Calculated properties

Compound, Symmetry, System, Functional, Remark, Specific surface energy [J m⁻²]
(11-20)-oriented trigonal InGaAlAs3 surface, "P3m1, No. 156", 8.3 Å thick, PET-MAD-S 1.6+D3(BJ) (machine-learned potential), -, 0.78
(010)-oriented orthorhombic PtNiGe2 surface, "Pmc2_1, No. 26", 6.1 Å thick, SevenNet-0 (machine-learned potential), -, 1.20
(11-20)-oriented wurtzite aluminum arsenide surface, "P6_3mc, No. 186", 8.0 Å thick, GGA-PBE, doubtful: it includes the strain energy of another functional's geometry, 0.63
(11-20)-oriented hexagonal La2AgCuSi2 surface, "P-6m2, No. 187", 4.2 Å thick, GGA-PBEsol, -, 1.25
(001)-oriented K2NiF4-type barium orthostannate surface, -, 19.8 Å thick, rigid-ion Morse (force field), -, 0.62
(001)-oriented orthorhombic Sc2AlN3 surface, "Immm, No. 71", 9.2 Å thick, GGA-PBE, -, 2.50
(101)-oriented tetragonal BaCr2As2 surface, "I4/mmm, No. 139", 3.8 Å thick, MACE-MPA-0 (machine-learned potential), not the ground state, 0.94
(11-20)-oriented rhombohedral WSiC2 surface, "R3m, No. 160", 9.3 Å thick, PET-MAD-S 1.6 (machine-learned potential), -, 2.37
(110)-oriented orthorhombic Ge2N2O surface, "Imm2, No. 44", 11.8 Å thick, GGA-PBE, -, 1.49
(010)-oriented monoclinic Ge3SSeTe surface, "Cm, No. 8", 6.0 Å thick, rev-vdW-DF2, doubtful: it includes the strain energy of another functional's geometry, 0.48
cubic aluminum antimonide (AlSb), "F-43m, No. 216", "(110) slab, 19.8 Å thick", LDA, doubtful: it includes the strain energy of another functional's geometry, 0.70
(11-20)-oriented trigonal GaAl3As4 surface, "P-3m1, No. 164", 7.5 Å thick, r²SCAN, doubtful: it includes the strain energy of another functional's geometry, 0.36
tetragonal tetrapalladium sulfide (Pd4S), "P-42_1c, No. 114", "(100) slab, 10.4 Å thick", vdW-DF-cx, doubtful: it includes the strain energy of another functional's geometry, 1.85
CaPd2Ge2, I4/mmm, "(100) surface, 8.5 Å film", GGA-PBEsol, -, 1.14
TaTiSi2, Cmmm, "(010) surface, 11.1 Å film", LDA, -, 1.60
MoSiO4, Cmmm, "(100) surface, 12.7 Å film", GGA-PBE, -, 0.98